DFT results

Compound, System, Functional, Remark, ΔE_rxn for the ligand-uptake step [eV]
"α-AlF3, (11-20) surface", "reaction Al* + NH3(g) → Al(NH3)* at a top Al atom (originally bonded to 5 F), 1.39 nm² slab cell", r²SCAN+rVV10, not checked against measurements, -2.22
LaF3(0001), "reaction La* + F* + Hacnac(g) → La(acnac)* + HF(g) (acnac = 4-iminopent-2-en-2-olate) at a top La atom (originally bonded to 9 F), 1.33 nm² cell", HSE06-D3(BJ)//r²SCAN+rVV10, not checked against measurements, 0.10
"fluorinated (111) surface of cubic bixbyite In2O3, 3.4 F atoms/nm²", "reaction In* + F* + Hacac(g) → In(acac)* + HF(g) at a top In atom (originally bonded to 3 O and 3 F), 1.78 nm² slab cell", rev-vdW-DF2//r²SCAN+rVV10, not checked against measurements; a state may be metastable, -0.16
β-ZrF4(-111) surface, "reaction ZrCl2* + F* + SiCl4(g) → ZrCl3* + SiFCl3(g) at a top Zr atom (originally bonded to 6 F), 1.80 nm² slab cell", ωB97M-V//r²SCAN+rVV10, not checked against measurements; a state may be metastable, -0.04
amorphous Al2O3 film surface carrying 7.2 fluorine atoms per nm², "reaction Al(NMe2)* + F* + HNMe2(g) → Al(NMe2)2* + HF(g) at a top Al atom (originally bonded to 2 O and 2 F), 1.11 nm² slab cell", HSE06-D3(BJ)//r²SCAN+rVV10, "not checked against measurements; a state may be metastable; one patch of a glass that a learned potential made; the surface is metastable, as it has a lower form", 1.14
pristine rutile TiO2(110), "reaction Ti* + Hacac(g) → Ti(acac)* + H* (on O) at a top Ti atom (originally bonded to 5 O), 1.15 nm² slab cell", r²SCAN+rVV10, not checked against measurements; sensitive to the slab's thickness, -2.27
fluorinated hexagonal wurtzite (P6_3mc) ZnO(10-10) with 11.9 F/nm², "reaction Zn* + F* + SiBr4(g) → ZnBr* + SiFBr3(g) at a top Zn atom (originally bonded to 4 F and 1 O), 1.34 nm² slab cell", RPBE//r²SCAN+rVV10, "not checked against measurements; the surface is metastable, as it has a lower form", -0.95
fluorinated m-ZrO2(-111) with 18.0 F/nm², "reaction Zr* + F* + Si(CH3)3(OCH3)(g) → Zr(OCH3)* + SiF(CH3)3(g) at a top Zr atom (originally bonded to already come out onto the surface, 6.4 Å from its site, and has 6 F), reconstructed surface, 1.33 nm² cell", HSE06-D3(BJ)//r²SCAN+rVV10, "not checked against measurements; includes a rearrangement of the surface; the surface has many rebuilt forms, and lower ones may exist; the surface is metastable, as it has a lower form", -0.21
HfF4(100) with one added HfF4 unit, "reaction Hf(hfac)2* + F* + Hhfac(g) → Hf(hfac)3* + HF(g) at the added Hf atom (originally bonded to 6 F), 1.52 nm² cell", rev-vdW-DF2//r²SCAN+rVV10, not checked against measurements; a state may be metastable; crowded by its periodic images, 0.62
fluorinated m-ZrO2(-111) with 18.0 F/nm², "reaction ZrH* + F* + SiH4(g) → ZrH2* + SiH3F(g) at a top Zr atom (originally bonded to already come out onto the surface, 6.4 Å from its site, and has 6 F), reconstructed surface, 1.33 nm² cell", rev-vdW-DF2//r²SCAN+rVV10, "not checked against measurements; includes a rearrangement of the surface; the surface has many rebuilt forms, and lower ones may exist; the surface is metastable, as it has a lower form", 0.62
hexacoordinate site on the (100) face of ScF3, "reaction ScI* + F* + HI(g) → ScI2* + HF(g) at a top Sc atom (originally bonded to 6 F), 1.62 nm² slab cell", HSE06-D3(BJ)//r²SCAN+rVV10, not checked against measurements, -0.15
SnF4(001) surface, "reaction Sn(acac)2* + F* + Sn(acac)2(g) → Sn(acac)3* + SnF(acac)(g) at a top Sn atom (originally bonded to 6 F), 1.65 nm² slab cell", HSE06-D3(BJ)//r²SCAN+rVV10, not checked against measurements; a state may be metastable; crowded by its periodic images, 0.30
"HfO2(-111) (monoclinic, chlorinated surface, 9.2 Cl/nm²)", "reaction Hf* + N2H4(g) → Hf(N2H4)* at a top Hf atom (originally bonded to 4 O and 3 Cl), 1.31 nm² slab cell", rev-vdW-DF2//r²SCAN+rVV10, not checked against measurements; includes the strain of a crowded layer; may include a rearrangement of the surface, -2.19
GaF3(01-12) at its sixfold site, "reaction Ga* + F* + SiCl4(g) → GaCl* + SiFCl3(g) at a top Ga atom (originally bonded to 6 F), 2.01 nm² cell", r²SCAN+rVV10, not checked against measurements, -0.75
"fluorinated beta-Ga2O3(010), 11.6 F/nm²", "reaction Ga(N2H4)* + N2H4(g) → Ga(N2H4)2* at a top Ga atom (originally bonded to 3 F and 2 O), 1.37 nm² slab cell", rev-vdW-DF2//r²SCAN+rVV10, "not checked against measurements; a state may be metastable; the surface is metastable, as it has a lower form", -1.08
fluorinated (110) face of rutile-phase SnO2 carrying 9.3 fluorine atoms per square nanometer, "reaction Sn* + F* + Al(CH3)3(g) → Sn(CH3)* + AlF(CH3)2(g) at a top Sn atom (originally bonded to 5 O and 1 F), 1.29 nm² slab cell", r²SCAN+rVV10, not checked against measurements; a state may be metastable; sensitive to the slab's thickness, -1.61
CoCl2(10-14) surface, "reaction Co* + NMe3(g) → Co(NMe3)* at a top Co atom (originally bonded to 5 Cl), 1.49 nm² slab cell", RPBE//r²SCAN+rVV10, not checked against measurements, -0.20
LaCl3(10-10) surface, "reaction La(py)* + pyridine(g) → La(py)2* (py = pyridine) at a top La atom (originally bonded to 8 Cl), 1.96 nm² slab cell", ωB97M-V//r²SCAN+rVV10, not checked against measurements; a state may be metastable, -0.53
MgF2(110) surface, "reaction Mg* + DME(g) → Mg(DME)* (DME = 1,2-dimethoxyethane) at a top Mg atom (originally bonded to 5 F), 1.58 nm² slab cell", ωB97M-V//r²SCAN+rVV10, not checked against measurements, -2.14
InF3(01-12) surface, "reaction In(CH3)2* + F* + CH4(g) → In(CH3)3* + HF(g) at a top In atom (originally bonded to 6 F), 1.17 nm² slab cell", RPBE//r²SCAN+rVV10, not checked against measurements; a state may be metastable, 1.80
ZnF2(110) surface, "reaction Zn(NMe2)* + F* + Ga(NMe2)3(g) → Zn(NMe2)2* + GaF(NMe2)2(g) at a top Zn atom (originally bonded to 5 F), 1.65 nm² slab cell", rev-vdW-DF2//r²SCAN+rVV10, not checked against measurements; a state may be metastable, -0.05
Cu(111) with an adatom, "reaction CuBr* + PMe3(g) → CuBr(PMe3)* at the added Cu atom (originally bonded to 3 Cu), 1.37 nm² cell", r²SCAN+rVV10, not checked against measurements, -1.94
glassy HfF4, "reaction HfI* + F* + SiI4(g) → HfI2* + SiFI3(g) at a top Hf atom (originally bonded to 6 F), 1.39 nm² slab cell", rev-vdW-DF2//r²SCAN+rVV10, not checked against measurements; one site of one small amorphous model, -0.01